Calculated properties

Task: estimate the a collision-limit estimate on r²SCAN-D4//PBE0-D3(BJ) result for the gas-phase reaction GeMe3(hmds) → GeMe3 + hmds (hmds: bis(trimethylsilyl)amido) (remark: not checked against measurements).
Answer: log10 of the upper-bound first-order rate constant (s⁻¹) in the high-pressure limit at 200 °C -16.9, log10 of the upper-bound first-order rate constant (s⁻¹) in the high-pressure limit at 300 °C -10.3 and log10 of the upper-bound first-order rate constant (s⁻¹) in the high-pressure limit at 400 °C -5.6

Task: estimate the TASK result for an O vacancy with added N near the interface of SiO2 on Si3N4 (a-Si3N4 side of interface 1, d = 0.2 Å) (remark: one site in one model; one charge is only metastable; the same calculation in HSE06 missed its lab check).
Answer: +1/0 CTL referenced to the VBM of amorphous Si3N4 -1.40 eV

Task: estimate the rev-vdW-DF2//r²SCAN+rVV10 result for the reaction [C4H10O3P]* + Mo(CO)6 → [C4H10O3P]Mo(CO)5* + CO at a full inhibitor layer of butylphosphonic acid (bound by BuPO3H2 → PC4H10O3* + ½ H2; 5.4 per nm²), less one molecule per cell, on clean (110) surface of tungsten (simulation cell cross-section 1.48 nm²) (remark: not checked against measurements; a higher saddle may lie on the way; from a constrained structure, not a true saddle; the reference layer relaxed to a lower form).
Answer: ΔE‡ relative to the separated reactants 1.54 eV and activation energy Ea referenced to the adsorbed state 1.98 eV

Task: estimate the HISS result for molecular O2 trapped interstitially in an amorphous In/Ga/Zn oxide, In:Ga:Zn = 3:1:2 (site bordering a void, geometry at charge 0: spin-triplet O2, both O atoms without metal bonds) (remark: a learned potential made the glass; not checked against measurements, and a related check on crystals missed; one site in one model).
Answer: effective electron–electron correlation energy U 0.54 eV